A surface Co atom (bonded to 9 Co, and to N of the adsorbate; 0.1 Å above the adsorbate-free surface's top heavy atom; one of 3 alike) beside the adsorbed product of the step Ti(NMe2)4 → Ti(NMe2)3* + NMe2* on adsorbate-free Co (0001) facet (adsorption density 1.19 nm⁻²) was studied in r2SCAN+rVV10 (remark: the product may have lower forms), where its smallest bond length d(Co–Co) equals 2.44 Å, its largest bond length d(Co–Co) equals 2.54 Å and its length of the Co-N bond to the adsorbed species equals 2.01 Å.

Within r2SCAN with HSE06 band edges, vanadium (V, which isn't a vacancy) on Hf's site in HfO2 in P42/nmc (with the pure elements as reservoirs) (remark: not checked against measurements) is found to have a formation energy with the Fermi level at midgap of 3.94 eV and a lowest-formation-energy charge state at midgap of -1 e.

Within G0W0@ωB97X-D3(BJ)//ωB97X-D3(BJ), gaseous SiCl2(NEt2) (name: dichloro(diethylamido)silicon) (remark: not checked against measurements) is found to have a binding energy of occupied level 1, counted from the highest, with levels of like energy grouped of 8.0 eV, a binding energy of occupied level 2, counted from the highest, with levels of like energy grouped of 9.2 eV, a binding energy of occupied level 3, counted from the highest, with levels of like energy grouped of 9.9 eV, a binding energy of occupied level 4, counted from the highest, with levels of like energy grouped of 11.6 eV, a binding energy of occupied level 5, counted from the highest, with levels of like energy grouped of 11.9 eV and a binding energy of occupied level 6, counted from the highest, with levels of like energy grouped of 12.1 eV.

Within r2SCAN ΔSCF on r2SCAN+rVV10 geometries, an O atom (bonded to C and Si, and to Ta of the surface; O-C 1.44 Å, O-Si 1.70 Å, O-surface Ta 2.23 Å) of intact adsorbed Si(OEt)4 on distorted cubic TaN(100) without adsorbates (adsorption density 0.65 nm⁻²) (remark: its lab check passed, but had no case like this; the thin slab distorts; the surface is metastable, as it has a lower form; the slab is probably too thin, so it may be 0.4 eV off; the hole is probably overscreened in this small cell) is found to have a binding energy of the O 1s photoemission line (zero at the Fermi level, calibrated using one measured line) of 533.98 eV.

InP in P6$_3$mc (B4 structure, fully relaxed (pure) shear in the (0001)[2$\bar{1}$$\bar{1}$0] system) was studied in RPBE (remark: the same calculation in r2SCAN missed its lab check), where its ideal shear strength (first maximum of the true stress) equals 5.13 GPa.

an extra Rh atom in amorphous Al2SiO5 (Fermi level at mid-gap) was studied in r²SCAN (remark: not checked against measurements; a learned potential made the glass), where its charge state with the lowest formation energy equals 1 e.

The etch reaction HfF4(s) + 4 CH3COOH(g) → Hf(CH3COO)4(g) + 4 HF(g) of bulk HfF4 in C2/c was studied in r2SCAN+rVV10, where its overall energy of reaction per atom etched equals 2.96 eV.

Within r2SCAN+rVV10 on rev-vdW-DF2 geometries, an ordered monolayer of the carboxylic acid C8H8O2 (R-COOH → RCOO* + ½ H2, R = benzyl) on Au(111) (clean surface) (Γ = 3.92 molecules nm⁻², 2/cell) (remark: this kind of calculation missed its lab check; such changes were mostly too negative; without the herringbone reconstruction) is found to have a work function change upon coating of -0.51 eV.

The band of the Si-O stretch of OH bonded to Si (mixed with the motion of the slab's own bonds; 3 modes per cell) at the reacting site after the step O-H* + SiMe3(NMe2) → O-SiMe3* + HNMe2 on (101)-oriented alpha-cristobalite SiO$_2$ with 4.9 Q3 Si-OH surface sites per nm² (A$_{cell}$ = 1.6 nm²) was studied in r2SCAN+rVV10 (remark: such values missed their lab check in r2SCAN+rVV10; the product may have lower forms), where its minimum harmonic wavenumber among the band's modes equals 949 1/cm, its upper end of the band's harmonic frequency range equals 976 1/cm, its vibrational wavenumber (harmonic, probing field normal to the surface) equals 961 1/cm and its harmonic frequency for in-plane polarization equals 968 1/cm.

Within PBE0-D3(BJ) on r2SCAN+rVV10 geometries, the reaction Al-O + H2 → Al-H + H-O of one molecule with one Al-O bond in amorphous HfAl2O5 (at one 1.79 Å bond picked as typical, with the attacked Al bonded to 4 O, and the leaving O to 2 Al and 2 Hf at angles of 107°, 109° and 110° to the bond) (remark: not checked against measurements; a learned potential made the glass; other bonds change too; the search is unsure in glasses with a metal) is found to have a pre-reactive complex energy relative to the separated reactants (free molecule and empty glass) of 1.52 eV.

the gas-phase oxidative addition Ir(CH2CHCH2)(CO)2 + CH4 → IrH(CH2CHCH2)(CH3)(CO)2 was studied in transition-state theory with Eckart tunneling on ωB97M-V//ωB97X-D3(BJ) (remark: this method missed its lab check on rates; may be far slower at low pressure), where its log₁₀ of the rate coefficient in cm³ molecule⁻¹ s⁻¹ at 100 °C in the high-pressure limit equals -31.1, its log₁₀ of the rate coefficient in cm³ molecule⁻¹ s⁻¹ at 200 °C in the high-pressure limit equals -27.3, its log₁₀ of the rate coefficient in cm³ molecule⁻¹ s⁻¹ at 300 °C in the high-pressure limit equals -24.8 and its log₁₀ of the rate coefficient in cm³ molecule⁻¹ s⁻¹ at 400 °C in the high-pressure limit equals -22.9.

An O atom (bonded to 2 Ga and 1 Zn; to 2 Ga and 2 Zn without the defect; 2.65 Å from the defect) at an O vacancy with one H 2.1 Å away (charge -1; as H on metal; the missing O was bonded to 2 In, 1 Ga and 1 Zn; the metals nearest to the vacant site are In at 1.3 Å, In at 2.1 Å, Ga at 2.3 Å, Zn at 2.7 Å and Ga at 3.4 Å) in a-InGaZnO$_4$ (cooling rate 3 K/ps) was studied in LAK on r2SCAN geometries (remark: such values missed their lab check; a learned potential made the glass; metals trap two of the electrons, and in HSE06 such forms are almost never as stable as charge +1), where its C_Q (e²qQ/h) of ¹⁷O equals 4.48 MHz.

A C atom (bonded to H and 2 C, and to Ru of the surface) of intact adsorbed (2,4-dimethylpentadienyl)(ethylcyclopentadienyl)ruthenium on bare, unpassivated (110) RuAl (adsorption density 1.00 nm⁻²) was studied in RPBE ΔSCF on r2SCAN+rVV10 geometries (remark: not checked against measurements; partly dissociated, with a bond stretched by over 18%), where its core-level C 1s binding-energy shift (relative to C bonded to H, 2 C and Ru in gaseous Ru(EtCp)(dmpd), 1.43, 1.43 and 2.18 Å from its heavy neighbours, after adding the adsorbate-free surface's work function) equals -1.17 eV.

The reaction Zn* + F* + Hdmae(g) → Zn(dmae)* + HF(g) (dmae = 2-dimethylaminoethoxide) at a top Zn atom (originally bonded to 5 F) on ZnF2(110) (1.65 nm² cell) was studied in ωB97M-V//r2SCAN+rVV10 (remark: not checked against measurements), where its ΔE of ligand uptake equals -1.23 eV.

Within rev-vdW-DF2//r2SCAN+rVV10, a rearranged form of bare monoclinic ZrO2(001), after adsorbing 2.8 HF per nm² (1.07 nm² cell) (remark: a rebuilt layer, which a real surface needn't reach) is found to have a shift of the vacuum level from the unmodified surface, relative to the potential deep in the slab of -0.36 eV.

one Br atom on free-standing graphene with a six-atom hole (one ring) whose 6 rim atoms each carry one H (at the transition state for passing through) was studied in RPBE-D3(0) on r2SCAN+rVV10 geometries (remark: the spin state depends on the k-mesh), where its total spin moment M$_s$ equals 0.80 μ_B.

The (Ca$_\text{Y}$–Zr$_\text{Y}$) defect complex in cubic Y$_2$O$_3$ (charge -1, spin 1/2, on the Y site with 6 O at a mean 2.28 Å and the Y site with 6 O at a mean 2.28 Å, about C1 symmetry, nucleus: Zr with 6 O at 2.14 to 2.29 Å, part of the defect and with the most spin) was studied in DD-PBE0 on HSE06 geometries (remark: hardly checked against measurements for such a metal; the isotropic part lacks core polarization), where its ⁹¹Zr dipolar hyperfine term T (A∥ = a$_{iso}$ + 2T) equals -9.65 MHz.

an O vacancy near the amorphous SiO$_2$/β-Ga$_2$O$_3$($\bar{2}$01) interface (3.8 Å into β-Ga$_2$O$_3$ from interface 2, site bonded to 3 Ga) was studied in HISS (remark: one site in one model; a metastable level in HSE06; the same calculation in HSE06 missed its lab check), where its defect transition energy (+2/+1) measured upward from the top of the β-Ga$_2$O$_3$ valence band equals 3.79 eV and its defect transition energy (+1/0) measured upward from the top of the β-Ga$_2$O$_3$ valence band equals 3.00 eV.

Within r2SCAN+rVV10, the band of the rock of CH3 bonded to Si (mixed with the antisymmetric Si-C stretch of CH3 bonded to Si; the 2nd highest in wavenumber of 3 such; 2 modes per cell) at the reacting site after the step O-H* + SiMe3(NMe2) → O-SiMe3* + HNMe2 on Si$_{0.5}$Ge$_{0.5}$(100), dimers OH-terminated on Si and H-terminated on Ge, alternating sides along the row (A$_{cell}$ = 1.2 nm²) (remark: one random arrangement of the alloy; the product may have lower forms) is found to have an intensity-weighted average harmonic wavenumber of 770 1/cm.

B-N bond hydrolysis (aq) of the BN cluster model B(OH)$_2$-NHBH$_2$ (in neat water with 3 additional explicit waters, associative route) was studied in ωB97M-V/SMD//B3LYP-D4 (remark: this method missed its lab check; in ωB97M-V/SMD it lies below a neighboring minimum, so is no barrier from that side), where its relative Gibbs energy of TS3 (B-N scission, 25 °C, separated reactants = 0) equals 63.1 kJ/mol.

Re on Ti's site in rutile TiO2 in P42/mnm (charge 0, spin 3/2, about D2h symmetry, nucleus: O with 2 Ti at 1.95 Å and 1 Re at 2.00 Å, 2.0 Å from the atom with the most spin, mean of 2 alike) was studied in r2SCAN on HSE06 geometries (remark: in a test radical the isotropic part was over 25% off the all-electron value), where its isotropic part of the ¹⁷O hyperfine tensor equals -1.01 MHz and its ¹⁷O anisotropic HFCC A$_{aniso}$ (A∥ = A$_{iso}$ + 2A_aniso) equals 1.03 MHz.

Within r²SCAN, a vacancy of As next to interstitial H in cubic BAs in F-43m (charge +1, C3v symmetry) is found to have a length of the H–B bond at the defect center in a supercell of 64 lattice sites with single-k-point sampling of 1.204 Å and a total spin moment m$_{spin}$ of 1 μ_B.

The (Al$_\text{Si}$–Ti$_\text{Si}$) defect complex in beta-Si$_3$N$_4$ in P6$_3$/m (charge 0, spin 1/2, about C1 symmetry, nucleus: Si with 4 N at 1.73 to 1.74 Å, 3.34 Å from the atom with the most spin) was studied in DD-PBE0 on HSE06 geometries, where its N↑ − N↓ in the atom's Voronoi cell equals 0.000 electrons.

Within harmonic transition-state theory on optB88-vdW//rev-vdW-DF2, the reaction Si2H6* → SiH3SiH2* + H* on Si-terminated C54-TiSi2(111) precovered with 3.9 (Cp) per nm² (lateral cell area: 1.82 nm²) (remark: the same calculation in rev-vdW-DF2 missed its lab check on clean surfaces' barriers; the layer has a lower arrangement that the search missed; the saddle has no imaginary mode on a rigid slab; getting through the layer probably has a higher barrier) is found to have a log10 of the forward rate constant in s⁻¹ at 200 °C of 1.7, a log10 of the forward rate constant in s⁻¹ at 300 °C of 3.2, a log10 of the forward rate constant in s⁻¹ at 400 °C of 4.2 and a common logarithm of the reaction probability per surface collision from the gas phase at 300 °C, layer blocking not included of -8.5.